MnFeNi10 (C2/m); MEAM (force field); frequency of the lowest Γ-point optical mode (negative values denote imaginary frequencies): 137.5 cm-1
Sc2O (P-3m1); DFT (r2SCAN); frequency of the lowest Γ-point optical mode (negative values denote imaginary frequencies): 186.7 cm-1
BaMgOPo (P6_3mc), +3% (0001) biaxial strain, out-of-plane dimension fixed; DFT (r2SCAN); frequency of the lowest Γ-point optical mode (negative values denote imaginary frequencies): 33.94 cm-1
RbKO2 (C2/c), uniaxial strain ε = +2.25% along [001]; DFT (LDA); frequency of the lowest Γ-point optical mode (negative values denote imaginary frequencies): 71.71 cm-1